Computed values

As dangling bond (backed by one As, one Ga and one In) with added NH2 near the interface of Al2O3 on As-terminated In0.5Ga0.5As(001), 0.9 Å into the In0.5Ga0.5As from interface 1, the upper As-terminated (001) face of In0.5Ga0.5As against Al2O3; DFT-HSE06 (remark: one site in one model; the site was built around H, so may be tight; a lower structure may be missing; the passivant also bonds to other atoms; its depth differs with its charge; not checked against measurements); passivation energy relative to a free NH2 radical (positive for binding), mid-gap Fermi level in In0.5Ga0.5As 2.72 eV; energy released on binding a free NH2 radical, EF at the CBM of In0.5Ga0.5As 2.46 eV